formula	system	method	remark	result
the transition state of the gas-phase abstraction Al(CH3CH(CH3)O)(CH3)2 + O → Al(CH3CH(CH2)O)(CH3)2 + OH	triplet path	ωB97X-D3(BJ)	-	magnitude of the imaginary frequency 1363 cm-1; Al-O distance (additional bond between the two reactants) 1.74 Å; Al-O Mayer bond order (additional bond between the two reactants) 1.14; total Hirshfeld charge on the first reactant's atoms 0.37 e; net spin population on the first reactant's atoms 1.43
Si₂₂C₂₂O₃₃H₆₆ model of organosilicate glass (SiCOH) with a methyl-to-silicon ratio of 1	reaction Si-CH3 + H2S → Si-SH + CH4 of one molecule with one Si-CH3 bond, at one 1.84 Å bond picked as typical, with the attacked Si bonded to O at 1.63, O at 1.63, O at 1.63 and C at 1.84 Å, and the leaving C to 3 H and 1 Si at angles of 111°, 111° and 111° to the bond	transition-state theory on r2SCAN+rVV10	not checked against measurements; the glass is a bond-switching model; no tunnelling or back reaction	log10 of the prefactor in s⁻¹ (including the zero-point term, 25 °C) 12.1; log10 of the rate constant in s⁻¹ (once the molecule is beside the bond, 400 °C) -6.4; log10 of the rate per bond in s⁻¹ (in equilibrium with the gas at 1 bar, 400 °C) -13.2; log10 of the prefactor in s⁻¹ (including the zero-point term, 400 °C) 11.7; log10 of the rate constant in s⁻¹ (once the molecule is beside the bond, 900 °C) 1.2; log10 of the rate per bond in s⁻¹ (in equilibrium with the gas at 1 bar, 900 °C) -5.3
amorphous In-Zn oxide (In:Zn = 1:2)	Zn atom (bonded to 4 O at 1.83 to 2.07 Å), defect-free, quenched sample 6	HSE06 on r2SCAN geometries	such values missed their lab check; a learned potential made the glass	quadrupole coupling C_Q of ⁶⁷Zn -29.8 MHz
ZnO, layered hexagonal, buckling suppressed by constraint, Be dopant on 25% of cation sites	clamped to the wurtzite phase's (0001) plane at +1% biaxial strain, one quasi-random Zn36Be12O48 cell	HSE06 on r2SCAN+rVV10 geometries	not checked against measurements	highest filled level relative to the wurtzite film's (aligned at the anions) 0.08 eV; lowest empty level relative to the wurtzite film's (aligned at the anions) 0.19 eV